{"formula": "Pd3AuSn2Sb6", "sg": "R-3", "case": "Pd(Sn)^{0} center, 24-atom cell, from the pure elements", "xc": "PBEsol", "E_form [eV]": 0.71}
{"formula": "ordered Rb0.5K0.5SrI3", "sg": "R3", "case": "Ar(i)^{0} center, 30-atom cell, from the pure elements", "xc": "AM05", "remark": "doubtful: it includes the strain energy of another functional's geometry", "E_form [eV]": 0.46}
{"formula": "anti-rutile Ti2N", "case": "H(i)^{0} center, 24-atom cell, Ti-rich", "xc": "r2SCAN", "E_form [eV]": -0.48}
{"formula": "Hf4CuZn", "sg": "P4/mcc", "case": "Hf(Cu)^{0} center, 24-atom cell, from the pure elements", "xc": "PBEsol", "E_form [eV]": 1.16}
{"formula": "ordered In0.75Ga0.25P0.5As0.5", "sg": "P-4m2", "case": "V(As)^{0} center (site 3 of 3), 32-atom cell, from the pure elements", "xc": "r2SCAN-L", "remark": "doubtful: it includes the strain energy of another functional's geometry", "E_form [eV]": 2.39}
{"formula": "TaRu2Rh", "sg": "P4/mmm", "case": "Ta(Rh)^{0} center, 32-atom cell, from the pure elements", "xc": "r2SCAN", "E_form [eV]": 1.00}
{"formula": "Na2IrF6", "sg": "P-31m", "case": "V(Na)^{0} center, 27-atom cell, from the pure elements", "xc": "SevenNet-0 (machine-learned potential)", "E_form [eV]": 3.89}
{"formula": "InAl3AsSb3", "sg": "Pm", "case": "neutral Sb vacancy (next to 2 Al and 2 In), 32-atom cell, from the pure elements", "xc": "PET-OMat-S (machine-learned potential)", "E_form [eV]": 1.90}
{"formula": "ordered KTa0.5Nb0.5O3", "sg": "Imm2", "case": "V(O)^{0} center (site 1 of 3), 30-atom cell, from the pure elements", "xc": "r2SCAN", "E_form [eV]": 5.93}
{"formula": "Pb3Sn2SSe4", "sg": "I4/mmm", "case": "neutral Pb vacancy (next to 4 S and 2 Se), 30-atom cell, from the pure elements", "xc": "r2SCAN+rVV10", "remark": "doubtful", "E_form [eV]": 1.78}
{"formula": "Pd4AuIn3", "sg": "P4/mmm", "case": "Au(Pd)^{0} center, 32-atom cell, from the pure elements", "xc": "r2SCAN+SOC", "remark": "doubtful: it includes the strain energy of another functional's geometry", "E_form [eV]": 0.77}
{"formula": "ordered In0.25Ga0.5Al0.25As", "sg": "I-4", "case": "In(i)^{0} center, 40-atom cell, from the pure elements", "xc": "WC", "remark": "doubtful: it includes the strain energy of another functional's geometry", "E_form [eV]": 3.88}
{"formula": "ordered In0.5Ga0.5Se0.125Te0.875", "sg": "Pm", "case": "In(Ga)^{0} center (site 2 of 4), 32-atom cell, from the pure elements", "xc": "rVV10", "E_form [eV]": 0.07}
{"formula": "V8GaC4", "sg": "P-1", "case": "v(C)^{0} center (site 1 of 2), 26-atom cell, from the pure elements", "xc": "r2SCAN+D3(BJ)-ATM", "remark": "doubtful: it includes the strain energy of another functional's geometry", "E_form [eV]": 2.59}
{"formula": "Pt7Ag5", "sg": "C2/m", "case": "V(Ag)^{0} center (site 3 of 3), 36-atom cell, Ag-rich", "xc": "r2SCAN", "E_form [eV]": 0.87}
{"formula": "Ba2Sr2Pd", "sg": "P4/mmm", "case": "H(i)^{0} center, 30-atom cell, from the pure elements", "xc": "r2SCAN", "E_form [eV]": -0.67}
{"formula": "MgTa3B8", "sg": "P6/mmm", "case": "neutral B vacancy (site 2 of 2), 48-atom cell, from the pure elements", "xc": "r2SCAN+SOC", "E_form [eV]": -0.03}
{"formula": "BaCaAu2Sb2", "sg": "P-3m1", "case": "neutral Ba vacancy, 24-atom cell, from the pure elements", "xc": "PBEsol", "E_form [eV]": 3.70}
{"formula": "Cd2OS", "sg": "Cmc2_1", "case": "V(S)^{0} center, 32-atom cell, from the pure elements", "xc": "HSE06", "remark": "doubtful: it includes the strain energy of another functional's geometry", "E_form [eV]": 2.07}
{"formula": "ordered Hf0.5Zr0.25Ti0.25O2", "sg": "P-42m", "case": "F(i)^{0} center, 24-atom cell, from the pure elements", "xc": "PBEsol", "E_form [eV]": 0.56}
{"formula": "B7P4AsSb2", "sg": "Cm", "case": "V(Sb)^{0} center (site 1 of 2), 28-atom cell, from the pure elements", "xc": "PET-OMat-S+D3(BJ) (machine-learned potential)", "E_form [eV]": 3.98}
{"formula": "Sc5Ni2Sn", "sg": "Fmmm", "case": "neutral Ni-on-Sn antisite, 32-atom cell, from the pure elements", "xc": "PET-OMat-S (machine-learned potential)", "E_form [eV]": 1.17}
{"formula": "monoclinic Na3AlF6", "case": "V(F)^{0} center (site 3 of 3), 40-atom cell, from the pure elements", "xc": "PBEsol", "E_form [eV]": 6.62}
{"formula": "TaW3SSe7", "sg": "P3m1", "case": "Ta(W)^{0} center (site 1 of 3), 36-atom cell, from the pure elements", "xc": "vdW-DF3-opt1", "remark": "doubtful: it includes the strain energy of another functional's geometry", "E_form [eV]": -0.68}